DFT results

[DFT-r2SCAN] ordered Y2In0.5Ga0.5N3 (#10) (remark: doubtful): me* = 0.40 m₀
[DFT-HSE06] AsNO (#9): volume = 15.2 Å^3/atom